Computed values

| Compound | Space group | Method | Result |
|---|---|---|---|
| Hg2SnBr2 | R-3m | r2SCAN+rVV10 | Vzz at the Sn nucleus 1.81 ×10²¹ V/m²; EFG asymmetry parameter η at the Sn site 0.00; Vzz at the Br nucleus 2.94 ×10²¹ V/m²; EFG asymmetry parameter η at the Br site 0.00; Br quadrupolar coupling magnitude 21.9 MHz; Br NQR frequency ν_NQR (highest line) 11.0 MHz |
| LaIrC2 | Amm2 | r²SCAN | ρλ along the worst axis 61.8 ×10⁻¹⁶ Ω m² |
| GdSnGe | Cmcm, No. 63 | r²SCAN | Vzz at the Ge nucleus -10.5 ×10²¹ V/m²; EFG asymmetry parameter η at the Ge site 0.51; Ge quadrupolar coupling magnitude 50.0 MHz; Ge NQR frequency ν_NQR (highest line) 8.15 MHz |
| Mg4Pt5Zn | P4/mmm, No. 123 | r²SCAN | free-carrier plasma frequency 6.86 eV; Fermi-surface rms average of vF 11.7 ×10⁵ m/s; product of electrical resistivity ρ and carrier mean free path λ 13.1 ×10⁻¹⁶ Ω m²; minimum plasma frequency 6.70 eV; largest principal value of ωp 6.94 eV; resistivity scaling figure of merit ρλ for the best axis 13.0 ×10⁻¹⁶ Ω m² |